DFT results

O vacancy in a stack of monoclinic HfO2(010) sandwiched between Mo(110) electrodes, monoclinic HfO2 region, 4.1 Å away from the last atomic plane of the electrode at interface 2, bonded to 4×Hf, 9.4×10¹³ cm⁻² / HSE06 (remark: one site in one model; only metastable here) / change in the electrode's Bader electron count caused by the defect: 0.00 / shortest distance across the vacancy, Hf-Hf: 3.30 Å
interstitial fluorine in a monoclinic HfO2(001) stack between TiN(111) electrodes, N = 6.3×10¹³ cm⁻², 1.3 Å from the electrode's outermost plane at interface 1 / r2SCAN (remark: one site in one model) / change in the electrode's Bader electron count caused by the defect: -0.42 / closest-neighbor bond length of the F atom, to Ti: 2.070 Å / qB(F), the net Bader charge: -0.84 e
chlorine interstitial in an amorphous Al2O3 capacitor stack with Ru(0001) electrodes, N = 10.5×10¹³ cm⁻², 2.0 Å from the electrode's outermost plane at interface 1 / r2SCAN (remark: one site in one model) / change in the electrode's Bader electron count caused by the defect: -0.46 / closest-neighbor bond length of the Cl atom, to Ru: 2.460 Å / qB(Cl), the net Bader charge: -0.52 e
TiN(001)/a-Ta2O5/TiN(001) stack with 5.2 excess O nm⁻² and an interstitial F, N = 8.6×10¹³ cm⁻², 2.0 Å from the electrode's outermost plane at interface 1 / LAK (remark: one site in one model) / change in the electrode's Bader electron count caused by the defect: -0.48 / qB(F), the net Bader charge: -0.68 e
La_Zr in the TiN(001)/a-ZrO2/TiN(001) stack with 5.2 excess O per nm², interface #1, 2.7 Å from the electrode's outermost atomic layer, first shell of 1 N and 6 O, 8.6×10¹³/cm² / HSE06 (remark: one site in one model) / change in the electrode's Bader electron count caused by the defect: -0.37 / qB(La), the net Bader charge: 2.18 e
TiN(001)/a-Al2O3/TiN(001) stack with 5.2 excess O nm⁻² and an interstitial B, N = 8.6×10¹³ cm⁻², 2.5 Å from the electrode's outermost plane at interface 1 / HSE06 (remark: one site in one model) / change in the electrode's Bader electron count caused by the defect: 1.07 / qB(B), the net Bader charge: 2.42 e